At the r²SCAN level, MnAs2O6 (P-31m) shows a magnetization M of 0.0 Bohr magnetons per atom.
According to r2SCAN+rVV10, NiAuTe (P4/nmm) has a magnetization M of 0.2 Bohr magnetons per atom.
According to r2SCAN+U+rVV10, MoSeF7 (P21/c) has a magnetization M of 0.0 Bohr magnetons per atom.
According to r²SCAN, Co6B (#13) has a magnetization M of 1.4 Bohr magnetons per atom.
According to r²SCAN, MnCo4Si3 (#123) has a magnetization M of 0.9 Bohr magnetons per atom.
At the r²SCAN level, Li8TiP4 (#105) shows a magnetization M of 0.0 Bohr magnetons per atom.
At the r²SCAN level, SrPtS3 (Pnma) shows a magnetization M of 0.0 Bohr magnetons per atom.
At the r²SCAN level, ZrW (P321) shows a magnetization M of 0.0 Bohr magnetons per atom.